First-principles data

Compound, Symmetry, System, Functional, Result
ZrIr4Sn6, I-42m, "(001) surface, 14.4 Å film", DFT (r2SCAN), avg. NN distance r_NN 2.643 Å; film thickness (nucleus to nucleus) 14.16 Å; minimum nearest-neighbour distance 2.548 Å
cubic Al1 Cu1 Ge1, F-43m, "neutral Cu antisite on the Ge site, cell size N_atoms = 24", rSCAN, density of states within about 0.4 eV of the Fermi energy 0.266 states/eV per atom
orthorhombic Ag1 Cu1 La2, Pmn2₁, -, DFT (PBEsol), density of states within about 0.2 eV of the Fermi energy 0.838 states/eV per atom; arithmetic mean of the Voigt and Reuss shear moduli 14.12 GPa; modulus of elasticity (Hill average) 39.06 GPa; polycrystalline Poisson's ratio ν (Hill average) 0.383; v_L (polycrystal) 3.195 km/s; transverse elastic wave velocity in the polycrystal 1.390 km/s
tetragonal Al2 Cu2 Ir1 Pt1 Ti2, P-4m2, "neutral Cu vacancy (site 1 of 2), cell size N_atoms = 32", SOGGA11, density of states within about 0.4 eV of the Fermi energy 0.575 states/eV per atom